formula, system, functional, remark, result
amorphous InGaZnO4 of low density (4.75 g/cm³), "In atom (with a share of the trapped electrons; neighbours O at 2.14, 2.16, 2.18, 2.33 and 2.41 Å; nearest metal In at 2.97 Å; 2.78 Å from the defect) at interstitial H (charge -1; as a hydroxyl; nearest metals Zn at 2.5 Å, In at 2.8 Å, Ga at 2.9 Å, In at 2.9 Å and Ga at 3.5 Å)", LAK ΔSCF on r2SCAN geometries, "not checked against measurements; a learned potential made the glass; it may ionize in a larger cell; metals trap two of the electrons, and in HSE06 such forms are almost never as stable as charge +1; includes a lasting rearrangement of the glass; without the cell's charged background, about 0.2 eV higher per unit of positive charge", XPS chemical shift ΔEb of the In 3d level relative to its mean in the defect-free film -0.46 eV
bixbyite indium oxide, "N_O-F_O pair, charge 0, atom: In with 4 O at 2.11 to 2.26 Å, 1 N at 2.12 Å and 1 F at 2.53 Å, 2.1 Å from the defect", PBEsol ΔSCF on r2SCAN geometries, "such values missed their lab check, which had only other elements", ΔEB(In 3d) relative to the same site in the perfect lattice -0.11 eV; In 3d binding energy minus its site-averaged value in the defect-free lattice -0.10 eV
amorphous In-Zn oxide (In:Zn = 1:1), "In atom (with a share of the trapped electrons; neighbours O at 2.09, 2.15, 2.38 and 2.54 Å; nearest metal Zn at 2.61 Å; 3.06 Å from the defect) at interstitial H (charge -1; as a hydroxyl; nearest metals In at 2.7 Å, In at 2.7 Å, In at 2.9 Å, In at 3.1 Å and Zn at 3.1 Å)", LAK ΔSCF on r2SCAN geometries, "not checked against measurements; a learned potential made the glass; it may ionize in a larger cell; metals trap two of the electrons, and in HSE06 such forms are almost never as stable as charge +1; includes a lasting rearrangement of the glass; without the cell's charged background, about 0.2 eV higher per unit of positive charge", XPS chemical shift ΔEb of the In 3d level relative to its mean in the defect-free film -0.40 eV
amorphous In-Ga-Zn oxide (In:Ga:Zn = 5:1:3), "In atom (with a share of the trapped electrons; neighbours O at 2.20, 2.22, 2.23 and 2.25 Å; nearest metal In at 2.91 Å; 1.82 Å from the defect) at an O vacancy holding one H (charge -1; as H on metal; the missing O was bonded to 2 In, 1 Ga and 1 Zn; nearest metals In at 1.8 Å, In at 1.9 Å, In at 2.7 Å, In at 3.3 Å and Ga at 3.6 Å)", r2SCAN ΔSCF, "not checked against measurements; a learned potential made the glass; it may ionize in a larger cell; metals trap two of the electrons, and in HSE06 such forms are almost never as stable as charge +1; without the cell's charged background, about 0.2 eV higher per unit of positive charge", XPS chemical shift ΔEb of the In 3d level relative to its mean in the defect-free film -0.28 eV
amorphous 10:1:1 indium-gallium-zinc oxide, "In atom (neighbours O at 2.07, 2.07, 2.13, 2.17 and 2.20 Å; nearest metal In at 3.13 Å), defect-free, melt-quenched sample 2", r2SCAN ΔSCF, not checked against measurements; a learned potential made the glass, XPS chemical shift ΔEb of the In 3d level relative to its mean in the defect-free film 0.25 eV